Calculated properties

Calculations on the reaction Ir(MeCp)(cod)* → Ir(cod)* + (MeCp)* on Ir(211) precovered with 7.7 NH per nm² (1.82 nm² cell, cod: 1,5-cyclooctadiene) with harmonic transition-state theory on rev-vdW-DF2 (remark: this method missed its lab check on clean surfaces' barriers; may be too fast, as any rise to the separated fragments isn't counted) yield a log10 of the forward rate constant in s⁻¹ (200 °C) of 2.4, a log10 of the forward rate constant in s⁻¹ (300 °C) of 3.6 and a log10 of the forward rate constant in s⁻¹ (400 °C) of 4.5. Calculations on the reaction Ru(C6H6)(tmm)* → Ru(CH2C(CH)CH2)(C6H6)* + H* on Ru(0001) precovered with 3.1 tmm per nm² (1.59 nm² cell, tmm: trimethylenemethane) with harmonic transition-state theory on rev-vdW-DF2 (remark: this method missed its lab check on clean surfaces' barriers; may be too fast, as any rise to the separated fragments isn't counted) yield a log10 of the forward rate constant in s⁻¹ (200 °C) of -8.9, a log10 of the forward rate constant in s⁻¹ (300 °C) of -5.2, a log10 of the forward rate constant in s⁻¹ (400 °C) of -2.6 and a log10 of the reaction probability per collision from the gas (300 °C, if the layer doesn't block it) of -17.8. Calculations on the reaction Mo(CH2CHCH2)Cp(CO)2* + O* → Mo(CH2CHCH2)(CO)2* + cyclo[CH(O)CHCHCHCH]* on Mo(110) precovered with 4.6 O per nm² (supercell area of 1.75 nm²) with harmonic transition-state theory on RPBE//rev-vdW-DF2 (remark: the barrier may be too low, as DFT didn't follow the whole path; DFT didn't follow the whole path; may be too fast, as any rise to the separated fragments isn't counted) yield a log10 of the forward rate constant in s⁻¹ (200 °C, per site at unit coverages) of -26.2, a log10 of the forward rate constant in s⁻¹ (300 °C, per site at unit coverages) of -19.4 and a log10 of the forward rate constant in s⁻¹ (400 °C, per site at unit coverages) of -14.6. With harmonic transition-state theory on optB88-vdW//rev-vdW-DF2, we obtain for the reaction Rh(hfac)(CO)2* + H* → Rh(CO)2* + Hhfac* on Rh(211) (Hhfac: hexafluoroacetylacetone (enol), hfac: hexafluoroacetylacetonate) (remark: the same calculation in rev-vdW-DF2 missed its lab check on barriers; only an estimate, as no saddle converged) a log10 of the forward rate constant in s⁻¹ (200 °C, per site at unit coverages) of 3.2, a log10 of the forward rate constant in s⁻¹ (300 °C, per site at unit coverages) of 4.9, a log10 of the forward rate constant in s⁻¹ (400 °C, per site at unit coverages) of 6.2 and a log10 of the backward rate constant in s⁻¹ (300 °C, per site at unit coverages) of 5.3.